{"compound": "tetragonal Ni₂AgIn₂", "space_group": "P4/mbm", "method": "r²SCAN", "field gradient Vzz (In) [×10²¹ V/m²]": 10.4, "field gradient's asymmetry (In)": 0.80, "quadrupole coupling size (In) [MHz]": 194, "highest NQR line (In) [MHz]": 30.6}